compound	symmetry	method	result
HfRh	Immm	r²SCAN	average partial charge on hafnium by Bader partitioning 1.65 e; average partial charge on rhodium by Bader partitioning -1.65 e
monoclinic BaCaLa₂Te₄	P2/m	r2SCAN+rVV10	average partial charge on barium by Bader partitioning 1.27 e; average partial charge on calcium by Bader partitioning 1.46 e; average partial charge on lanthanum by Bader partitioning 1.57 e; average partial charge on tellurium by Bader partitioning -1.47 e
CaSO4	I41/a	r²SCAN	average partial charge on calcium by Bader partitioning 1.70 e; average partial charge on sulfur by Bader partitioning 4.10 e; average partial charge on oxygen by Bader partitioning -1.45 e
tetragonal TaRu₂Rh	P4/mmm	r²SCAN	average partial charge on tantalum by Bader partitioning 1.49 e; average partial charge on ruthenium by Bader partitioning -0.41 e; average partial charge on rhodium by Bader partitioning -0.67 e